Calculated properties

hexagonal TaPbS2 in P-6m2 | r2SCAN | V/N 20.9 Å³ per atom
BaNb4O5F in P4/mmm | r2SCAN | V/N 13.3 Å³ per atom
monoclinic BiAlB2O6 in C2 | r2SCAN | mass density 4.35 g cm⁻³ | formation energy ΔEcp relative to the most competing phases 26 meV atom⁻¹ | crystal binding energy relative to isolated atoms 5.99 eV atom⁻¹
orthorhombic Ga2CaS4 in Cccm | r2SCAN | shear modulus G 26 GPa | Young modulus 66 GPa